Computed values

At the DD-PBE0 on HSE06 geometries level, La on Hf's site next to Nb on Hf's site in monoclinic HfO2 (space group P21/c) (charge -1, spin 1/2, about C1 symmetry) shows a net spin on all the Hf atoms of 0.04 electrons, a net spin on all the La atoms of 0.00 electrons, a net spin on all the Nb atoms of 0.75 electrons and a net spin on all the O atoms of 0.20 electrons.

At the r2SCAN on HSE06 geometries level, manganese substituting for hafnium in ordered Hf0.5Zr0.5O2 (space group Pc, monoclinic) (spin-3/2 center of approximate C1 symmetry in the 0 charge state, polar o-phase, Hf and Zr ordered on alternate (001) planes) shows a net spin on all the Hf atoms of 0.01 electrons, a net spin on all the Mn atoms of 2.92 electrons, a net spin on all the O atoms of 0.04 electrons and a net spin on all the Zr atoms of 0.03 electrons.